| crystal | system | theory | remark | thermodynamic energy threshold E_thr at 0 K [eV] |
|---|---|---|---|---|
| GeHI2 + I⁻ channel of DEA to gaseous GeHI3 | - | r²SCAN-D4//ωB97X-D3(BJ) | not checked against measurements | -0.57 |
| ion-pair production in the gas phase (e + OsF6 → OsF5⁺ + F⁻ + e) | - | PBE0-D3(BJ)//ωB97X-D3(BJ) | not checked against measurements | 11.25 |
| gas-phase ion-pair formation e⁻ + AlMe(NMe2) → Al(NMe2)⁺ + CH3⁻ + e⁻ | - | ωB97M-V//ωB97X-D3(BJ) | not checked against measurements | 9.19 |
| the gas-phase dissociative electron attachment e⁻ + GaH3(PMe3) → GaH3⁻ + PMe3 | - | B2GP-PLYP-D3(BJ)//ωB97X-D3(BJ) | not checked against measurements | 0.85 |
| gas-phase dissociative ionization e⁻ + Hf(MeCp)Me → HfMe⁺ + MeCp + 2 e⁻ | - | r²SCAN-D4//ωB97X-D3(BJ) | not checked against measurements | 10.59 |
| gas-phase dissociative electron attachment e⁻ + SiMeCl3 → SiCl3 + CH3⁻ | - | B2GP-PLYP-D3(BJ)//ωB97X-D3(BJ) | not checked against measurements | 3.97 |
| gas-phase dissociative electron attachment e⁻ + Fe(iPr-amd) → Fe + iPr-amd⁻ | iPr-amd: N,N'-diisopropylacetamidinato | B2GP-PLYP-D3(BJ)//ωB97X-D3(BJ) | not checked against measurements; a ground state's spin is unsure | 0.91 |
| dissociative electron attachment to gas-phase ZnHBr yielding ZnH⁻ + Br | - | ωB97M-V//ωB97X-D3(BJ) | not checked against measurements | 3.19 |
| dissociative ionization of gas-phase GeH3I by electron impact to give GeH2I⁺ + H + 2e⁻ | - | ωB97M-V//ωB97X-D3(BJ) | not checked against measurements | 11.09 |
| the gas-phase dissociative electron attachment e⁻ + n-C3F7OCH3 → CH3OCF2CFCF3 + F⁻ | parent molecule: heptafluoropropyl methyl ether | r²SCAN-D4//ωB97X-D3(BJ) | not checked against measurements | 1.55 |
| dissociative electron ionisation of an isolated NbCl5(AsH3) molecule giving neutral NbCl4(AsH3), Cl⁺ and 2 outgoing electrons | - | r²SCAN-D4//ωB97X-D3(BJ) | not checked against measurements | 16.15 |
| gas-phase dissociative ionization e⁻ + GeCp(OH) → GeCp + OH⁺ + 2 e⁻ | - | CCSD(T)//ωB97X-D3(BJ) | not checked against measurements | 17.30 |
| the gas-phase dissociative ionization e⁻ + ZnCl2(C2H4) → ZnCl(C2H4)⁺ + Cl + 2 e⁻ | - | CCSD(T)//ωB97X-D3(BJ) | not checked against measurements | 11.06 |
| dissociative ionization of gas-phase AlHF by electron impact to give AlH⁺ + F + 2e⁻ | - | CCSD(T)//ωB97X-D3(BJ) | not checked against measurements | 13.56 |
| the gas-phase ion-pair formation e⁻ + InCl2(NHtBu) → InCl2⁻ + NHtBu⁺ (rearranged) + e⁻ | - | B2GP-PLYP-D3(BJ)//ωB97X-D3(BJ) | not checked against measurements | 4.34 |
| gas-phase dissociative ionization e⁻ + HfCl(OMe)3 → Hf(OMe)3⁺ + Cl + 2 e⁻ | - | B2GP-PLYP-D3(BJ)//ωB97X-D3(BJ) | not checked against measurements | 11.34 |